Calculated properties

According to PET-OMAD-S (machine-learned potential), a neutral Pd-on-Mo antisite in MoPd4 (space group I4/m) (30-atom cell, Pd-rich) has an E_form of -0.2 eV.
According to DFT-PBEsol, HfPd5Cu2 (space group I4/mmm) has an average volume per atom of 14 Å³/atom.
At the DFT-r2SCAN level, B_N (site 3 of 3) in HfTa5N6 (space group P-3m1) (1/24 substitution) shows an a of 2.947 Å, a lattice constant c of 17.59 Å, an average distance from the impurity site to the 6 nearest atoms of 2.267 Å and a lattice volume change on a per-atom basis of 0.877 %.
At the rVV10 level, a two-dimensional crystal of Hf3VS4Se4 (space group Pm) (1-layer) shows a D(E) averaged from about 0.2 eV below to about 0.2 eV above E_F of 0.415 states/eV per atom, an electron spin polarization in an energy window around E_F of 86.60 % and a maximum site-projected spin moment of 1.147 μB.
At the DFT (LDA) level, a slab model of the (110) surface of CoPt2Cu (around 8 Å in thickness) shows a D(E) averaged from about 0.2 eV below to about 0.2 eV above E_F of 1.127 states/eV per atom, an electron spin polarization in an energy window around E_F of -50.31 % and a maximum site-projected spin moment of 1.993 μB.
At the DFT-PBEsol level, BiInSe3 (space group Pnma) shows an average volume per atom of 27 Å³/atom.
At the DFT-PBEsol level, the (101) surface of Sc3PdAg2 (space group P4/mmm) (9.5 Å film) shows a calculated bandgap energy of 0.0 eV.
At the DFT-HSE06 level, La3Cu2Sn2(100) surface (space group Immm) (4.4-Å-thick slab) (remark: doubtful: it includes the strain energy of another functional's geometry) shows a γ_surf of 1.0 J/m^2.
According to DFT-PBEsol, LiMgCl2Br(010) surface (space group P2_1/m) (9.4-Å-thick slab) has a calculated smallest direct gap of 4.607 eV.
At the HISS level, ordered CdS0.25Se0.5Te0.25(100) surface (space group I-42m) (12.2-Å-thick slab) (remark: doubtful: the cell's symmetry or starting geometry may have kept it from a lower structure) shows a calculated bandgap energy of 1.3 eV.
At the DFT-HSE06 level, Li6Zn5Sn (space group Immm) shows a D(E) averaged from about 0.4 eV below to about 0.4 eV above E_F of 0.229 states/eV per atom.
According to r²SCAN+SOC, NbRuP(010) surface (space group Pnma) (3.7-Å-thick slab) (remark: doubtful: it includes the strain energy of another functional's geometry) has a γ_surf of 2.4 J/m^2.
At the HSEsol level, neutral Vac_Cu (site 3 of 3) in ordered SrCu2As0.5Sb1.5 (space group P-4m2) (30-atom host supercell) shows a D(E) averaged from about 0.4 eV below to about 0.4 eV above E_F of 0.285 states/eV per atom.
According to DFT (LDA), ordered CdGe0.5Si0.5P2 (space group I-4) has an elastic stiffness c33 of 112.2 GPa, an elastic stiffness c44 of 55.07 GPa, a Voigt-Reuss-Hill Poisson ratio ν_VRH of 0.291, a longitudinal acoustic velocity (polycrystalline average) of 5.634 km s⁻¹, a polycrystalline shear wave velocity of 3.061 km s⁻¹ and a Debye temperature from elastic constants of 368.0 K.
At the DFT-HSE06 level, neutral Va_V in Ti3V2C5 (space group C2/m) (30-atom cell, chemical potentials of the pure elements) (remark: doubtful: it includes the strain energy of another functional's geometry) shows an E_form of 7.1 eV.
At the r²SCAN+SOC level, CaPdAgZn (space group R3m) shows a D(E) averaged from about 0.4 eV below to about 0.4 eV above E_F of 0.377 states/eV per atom.